First-principles data

According to HSE06@PBE, the tetragonal Ga2AlPAs2 (100) surface in No. 119 (5.9 Å thick) has a calculated lowest direct bandgap of 1.323 eV.
According to HSE06+D3(BJ), the rhombohedral ordered LiAgCl1.5Br0.5 (11-20) surface in No. 160 (9.5 Å thick) has a calculated lowest direct bandgap of 3.760 eV.
According to DFT-PBE, the rhombohedral Hg2AsI (11-20) surface in No. 160 (9.0 Å thick) has a calculated lowest direct bandgap of 1.639 eV.
According to HSEsol, the rhombohedral CuYOS (11-20) surface in No. 160 (7.6 Å thick) has a calculated lowest direct bandgap of 2.966 eV.
At the RPBE level, the cubic cesium hexabromostannate (111) surface (6.2 Å thick) shows a calculated lowest direct bandgap of 1.883 eV.
According to DFT-HSE06, a (110) film of ScPdSb (about 9 Å thick (on the ordered crystal's own axes)) has a calculated lowest direct bandgap of 0.380 eV.
Measurements on bulk InSe (layered) find a smallest direct gap of 1.42 eV (optical). According to PBE+D3, a sheet of monoclinic indium monoselenide in No. 12 (2L) has a calculated lowest direct bandgap of 1.658 eV.
At the DFT-HSE06 level, the monoclinic Si5C3Ge2 (100) surface in No. 5 (15.3 Å thick) (remark: doubtful: the cells may differ in a second way, such as a distortion that only some of them made, so their differences needn't come from the stated change) shows a calculated lowest direct bandgap of 0.942 eV.